crystal; space group; system; functional; remark; binding energy of the lowest-energy configuration found (positive = attractive) [eV]
copper (Cu); Fm-3m, #225; Al-C pair (Al on Cu's site and interstitial C), 108-atom host supercell; RPBE on rescaled r2SCAN geometries; "not checked against measurements; may not be converged with the k-mesh"; 0.024